Calculations on orthorhombic Fe4CoNi3 (Fmm2, no. 42) with MEAM (force field) (remark: not the ground state) yield a bulk elastic modulus of 183 GPa.